Calculated properties

r2SCAN on HSE06 geometries run on beta-N₄Si₃, (B_Si–V_N) defect complex, charge +1, spin 1/2, on the N site with 3 Si at a mean 1.73 Å, about Cs symmetry, nucleus: N with 3 Si at 1.73 to 1.75 Å, 3.36 Å from the atom with the most spin, mean of 2 alike (remark: this charge is never the stable one; in a test radical the isotropic part was over 25% off the all-electron value) finished: ¹⁴N Fermi contact hyperfine constant = 1.68 MHz, dipolar hyperfine coupling T of ¹⁴N (A∥ = A_iso + 2T) = 1.09 MHz